Simulation summary

CaIn (Pm-3m), at the lattice parameters of CaLi by DFT-PBEsol → elastic stiffness constant C44 26.63 GPa, longitudinal wave speed cL in a polycrystal 3.211 km/s, aggregate shear-wave velocity VS 1.913 km/s, Debye temperature ΘD from the average sound velocity 201.7 K